Simulation summary

ωB97M(2) with measured sublimation enthalpies predicts that the reaction Ru(PF3)5(g) + 5 (CH3)3CNH2(g) → Ru(s) + 5 CH3CCH(g) + 5 HCN(g) + 5 PH3(g) + 15 HF(g) (remark: the same calculation in ωB97M-V missed its lab check) has an enthalpy change of the reaction at 298 K of 33.48 eV.